First-principles data

Q: What does transition-state theory on HSE06-D3(BJ)//r²SCAN+rVV10 give for the reaction O-H* + SiMe3(NEt2) → O-SiMe3* + HNEt2 (SiMe3(NEt2) = (diethylamino)trimethylsilane) on amorphous SiO2 with 4.1 OH per 100 Å² of surface (1.45 nm² slab cell, gas phase at 10 Pa) (remark: not checked against measurements; one patch of a glass that a learned potential made; the reference surface relaxed to a lower form; the slab has a lower form)?
A: The Ea for desorption of the gaseous product (Arrhenius, 250 °C) is 0.52 eV and the log10 of the first-order rate constant for desorption of the gaseous product in s⁻¹ at 250 °C is 11.6.